First-principles data

crystal & space group & case & functional & remark & initial-state C 1s binding-energy shift from the perfect crystal (one atom 1.3 Å from the defect's centre) [eV] & initial-state C 1s binding-energy shift from the perfect crystal (mean over 4 atoms 2.5 Å from the defect's centre) [eV] & initial-state Si 2p binding-energy shift from the perfect crystal (mean over 2 atoms 2.7 Å from the defect's centre) [eV] & initial-state C 1s binding-energy shift from the perfect crystal (one atom 3.4 Å from the defect's centre, the lower in value of 2 sorts there) [eV] & initial-state C 1s binding-energy shift from the perfect crystal (one atom 3.4 Å from the defect's centre, the higher in value of 2 sorts there) [eV] & initial-state Si 2p binding-energy shift from the perfect crystal (mean over 2 atoms 3.4 Å from the defect's centre) [eV] \\
\hline
4H-SiC & P6$_{3}$mc & Ga-for-Si substitution next to a Ga-for-Si substitution, 4H phase, q = 0, Si lattice site with 4 Si–C distances of 1.89–1.90 Å & r2SCAN meta-GGA & such values missed their lab check; the ground state's spin is unsure & 0.21 & -0.31 & -0.26 & 0.03 & 0.30 & -0.17 \\